Formula & Space group & System & measured & Theory & Remark & Result \\
\hline
tetragonal ordered Ga$_{0.2}$Al$_{0.8}$As & I$\bar{4}$m2 & - & - & GFN1-xTB (tight binding) & - & modulus of rigidity (Hill average) 28.13 GPa; VRH Young's modulus 73.68 GPa; Poisson's ratio (Voigt–Reuss–Hill average) 0.310; empirical-model Hv 4.247 GPa; longitudinal wave velocity of the polycrystalline aggregate 4.964 km s⁻¹; v$_t$ (polycrystal) 2.606 km s⁻¹ \\
tetragonal MgY$_2$Li & P4mm & - & - & PET-OMat-S (machine-learned potential) & - & modulus of rigidity (Hill average) 15.50 GPa; VRH Young's modulus 40.03 GPa; second-order elastic constant C$_{11}$ 48.67 GPa; second-order elastic constant C$_{12}$ 19.32 GPa; second-order elastic constant C$_{13}$ 28.12 GPa; second-order elastic constant C$_{33}$ 39.04 GPa \\
AlSc2In & Pmmm & - & - & DFT (r2SCAN) & - & electronic DOS in a window of about ±0.2 eV centered on the Fermi energy 0.788 states/eV per atom; mean Fermi velocity ⟨v$_F$⟩ 2.977 10⁵ m/s; unscreened plasma energy averaged over polarisation directions 3.595 eV; directionally averaged resistivity–mean free path product 16.05 10⁻¹⁶ Ω m² \\
orthorhombic In$_2$S$_2$Se & Immm & - & - & DFT (r2SCAN) & - & E$_f$ -0.66 eV/atom \\
monoclinic MgPbHgSnTe$_4$ & P2/m & - & - & DFT (PBEsol) & - & volume per atom 29.4 A^3/atom \\
ScMnFeCo3 & R3m & - & - & MACE-MPA-0 (machine-learned potential) & - & E$_f$ -0.16 eV/atom \\
cubic TiNbMoIr & F$\bar{4}$3m & - & - & BEEF-vdW & - & volume per atom 16.0 A^3/atom \\
trigonal S & P3$_2$21 & under +2.4% shear between [1$\bar{1}$00] and [11$\bar{2}$0] & unstrained S (orthorhombic (rhombic), Fddd): highest zone-centre phonon = 477 cm⁻¹ (100 K, Raman-active Ag internal mode, Raman scattering) & r2SCAN+D3(BJ) & without LO-TO splitting & highest-frequency Γ mode without LO–TO splitting 507 cm^-1 \\